r2SCAN+rVV10 gives a Pca2_1 Hf0.5Zr0.5O2 (010) slab in vacuum (6 cation layers) (polar axis along c, alternating Hf and Zr planes, 2 H2O adsorbed per 27 Å² surface cell on each side) (remark: not checked against measurements) a surface stress along the cell's 5.06 Å edge (positive if tensile) of -0.96 N/m, a surface stress perpendicular to the cell's 5.06 Å edge (positive if tensile) of -1.43 N/m and a magnitude of the shear surface stress along the cell's 5.06 Å edge of 0.20 N/m.